Simulation summary

PET-OMat-S (machine-learned potential) predicts that a neutral Mg vacancy defect (8-fold site) in trigonal Al<sub>2</sub>Pd<sub>4</sub>Mg<sub>3</sub> (space group P-3m1) (pure-element reservoirs, 36-atom supercell) has an energy of formation of 1.66 eV.
r2SCAN predicts that Ti4AlSiC2 (space group P-6m2) has an electronic density of states near the Fermi level (within about 0.4 eV) of 0.374 states/eV per atom.
AM05 gives the (11-20) surface of trigonal Al<sub>2</sub>Ru<sub>3</sub>Ti (space group P-3m1) (8.5 Å thick film) an electronic density of states near the Fermi level (within about 0.2 eV) of 0.734 states/eV per atom.
WC predicts that Ag substituting for Zn (next to 1 Ca, 1 Pd and 12 Zn) in CaPdZn11 (space group P-1) (1 in 22) has an electronic density of states near the Fermi level (within about 0.4 eV) of 0.328 states/eV per atom.
r²SCAN+rVV10 predicts that neutral Hf on the Te site (next to 3 Hf) in trigonal PtHfTe<sub>4</sub> (space group P-3m1) (24 atoms per supercell) has a mean radial displacement of the defect's first coordination shell (positive outward) of -0.106 Å and a maximum host-atom displacement Δr<sub>max</sub> of 0.197 Å.
r²SCAN+SOC gives an Al substitutional on Ga in tetragonal Ga<sub>4</sub>Pd<sub>3</sub>Ba (space group P4/mmm) (site fraction 1/16) (remark: doubtful: it includes the strain energy of another functional's geometry) an energy of substitution of -0.19 eV.
r²SCAN+rVV10 gives a neutral Ge vacancy defect (site 4 of 4) in monoclinic ordered GeS<sub>0.25</sub>Se<sub>0.75</sub> (space group Pc) (pure-element reservoirs, 32-atom supercell) an energy of formation of 1.27 eV.
r2SCAN predicts that the (101) surface of tetragonal MnSrSb<sub>2</sub> (space group P4/nmm) (4.1 Å thick film) (remark: not the ground state) has a computed VBM–CBM gap of 0.00 eV.
r2SCAN gives trigonal Al<sub>4</sub>CuAg (space group P3m1) an a-axis lattice constant of 2.824 Å and a cell parameter along the c axis of 13.36 Å.
PBEsol+D3(BJ) predicts that the (010) surface of orthorhombic ordered Si<sub>0.5</sub>Ge<sub>0.5</sub>O<sub>2</sub> (space group Cmmm) (12.3 Å thick film) has a computed VBM–CBM gap of 2.23 eV.
HSE03 predicts that trigonal Mo<sub>2</sub>Ti (space group P-3m1) has a computed VBM–CBM gap of 0.00 eV.
HSE06 predicts that triclinic Cu<sub>3</sub>Li<sub>12</sub>Se<sub>2</sub>Br<sub>13</sub> (space group P1) (near configuration) (remark: doubtful: it includes the strain energy of another functional's geometry) has an E<sub>int</sub> of the pair (< 0 for attraction) of -0.259 eV.
sX-LDA gives a neutral Zn vacancy defect in orthorhombic ordered Mg<sub>0.5</sub>Zn<sub>0.5</sub>Te (space group Pnma) (32 atoms per supercell) (remark: doubtful: the moment doesn't fit the electron count, so bands are partly filled on this k-mesh) a computed maximum gap around the Fermi energy of 1.977 eV, a computed occupied-unoccupied gap of 0.000 eV, a net spin magnetic moment per cell of 1 μ_B and a largest local spin magnetic moment μ<sub>spin</sub> of 0.549 μ_B.
PET-MAD-S 1.6 (machine-learned potential) gives a Cd substitutional on In (site 1 of 2) in monoclinic In<sub>4</sub>BSb<sub>5</sub> (space group Cm) (site fraction 1/12) an energy of substitution of 0.36 eV.
sX-LDA predicts that orthorhombic Zn<sub>2</sub>MgS<sub>3</sub> (space group Imm2) has a computed VBM–CBM gap of 3.25 eV.
HSE06 predicts that a neutral C vacancy defect in hexagonal VTi<sub>2</sub>C (space group P6<sub>3</sub>/mmc) (pure-element reservoirs, 32-atom supercell) (remark: doubtful: it includes the strain energy of another functional's geometry) has an energy of formation of 1.89 eV.
PBEsol+DMFT predicts that a neutral Al vacancy in FeAlO4 (space group I41md) (36-atom cell) (remark: not the ground state) has a long-time d-shell moment in the paramagnet (maximum over sites) of 2.811 μ_B and a maximum equal-time d-shell moment of 3.086 μ_B.
optB86b-vdW gives a film with its surfaces parallel to the (001) planes of NbTaSc<sub>2</sub>Ge<sub>2</sub> (~15 Å thick, outermost Sc replaced by Ti) a total magnetic moment per atom of 0.10 μB/atom.
PBEsol predicts that a neutral Sc vacancy defect (next to 3 In, 2 Sc and 3 Te) in hexagonal In<sub>3</sub>Sc<sub>10</sub>Te<sub>3</sub> (space group P-62m) (pure-element reservoirs, 32-atom supercell) has an energy of formation of 1.45 eV.
r²SCAN+D3(BJ)-ATM predicts that a neutral Rb vacancy defect (site 2 of 2) in hexagonal rubidium magnesium chloride (space group P6<sub>3</sub>/mmc) (pure-element reservoirs, 40-atom supercell) (remark: doubtful: it includes the strain energy of another functional's geometry) has an energy of formation of 6.17 eV.
PBEsol gives the (100) surface of monoclinic BiScS<sub>3</sub> (space group P2<sub>1</sub>/m) (12.2 Å thick film) a VBM depth below vacuum of 6.63 eV.
PBEsol predicts that orthorhombic Li<sub>5</sub>Ni<sub>7</sub> (space group Pmm2) has an electronic density of states near the Fermi level (within about 0.4 eV) of 1.022 states/eV per atom, a spin polarization near the Fermi level of -30.43 % and a largest local spin magnetic moment μ<sub>spin</sub> of 0.414 μ_B.
r2SCAN predicts that rhombohedral GaAgAu<sub>2</sub>Sc<sub>4</sub> (space group R-3m) has an a-axis lattice constant of 4.784 Å, a cell parameter along the c axis of 23.46 Å, a crystal density of 8.049 g/cm3, an avg. NN distance r<sub>NN</sub> of 2.913 Å and a shortest interatomic distance d<sub>min</sub> of 2.905 Å.
TPSS predicts that the (11-20) surface of rhombohedral ordered In<sub>0.6</sub>Al<sub>0.4</sub>Sb (space group R3m) (9.0 Å thick film) has an electron affinity (EA) of 3.87 eV.
HSE06 gives the (11-20) surface of rhombohedral TaTi<sub>3</sub>C<sub>2</sub>N<sub>2</sub> (space group R-3m) (6.1 Å thick film) a computed VBM–CBM gap of 0.00 eV.
PBEsol gives a Cr substitutional on Zr (8-fold site) in Mn5Si3-type Zr<sub>5</sub>Si<sub>3</sub> (space group P6<sub>3</sub>/mcm) (site fraction 1/20) an electronic density of states near the Fermi level (within about 0.4 eV) of 0.566 states/eV per atom.
MACE-MPA-0 (machine-learned potential) predicts that monoclinic Fe<sub>4</sub>Nb<sub>3</sub>ZrP<sub>4</sub> (space group Pm) has an average volume per atom of 13.1 Å3/atom.
PBEsol gives the (110) surface of cubic AlCoIrMn (space group F-43m) (4.1 Å thick film) a surface formation energy of 2.50 J/m².
Hartree-Fock gives triclinic NbTaNaKS<sub>6</sub> (space group P1) (remark: doubtful: it includes the strain energy of another functional's geometry) a KNaNb<sub>2</sub>S<sub>6</sub>–KNaTa<sub>2</sub>S<sub>6</sub> mixing energy (Cm endmembers as reference) of -3.012 meV/atom.
PBEsol predicts that a neutral Te vacancy defect (site 3 of 3) in monoclinic Zn<sub>8</sub>S<sub>3</sub>Se<sub>2</sub>Te<sub>3</sub> (space group Pm) (pure-element reservoirs, 32-atom supercell) has an energy of formation of 2.63 eV.
LDA predicts that a neutral F vacancy defect in rhombohedral AlIrF<sub>6</sub> (space group R-3) (32 atoms per supercell) has a net spin magnetic moment per cell of 1 μ_B and a largest local spin magnetic moment μ<sub>spin</sub> of 0.795 μ_B.
HSE06+D3(BJ) predicts that the neutral vacancy (site 4 of 4) in orthorhombic phosphorus (space group Amm2) (24 atoms per supercell) has a computed maximum gap around the Fermi energy of 0.686 eV, a computed occupied-unoccupied gap of 0.611 eV, a net spin magnetic moment per cell of 1 μ_B and a largest local spin magnetic moment μ<sub>spin</sub> of 0.287 μ_B. Experiment gives undoped P (black phosphorus) a band gap of 0.3 eV (multilayer).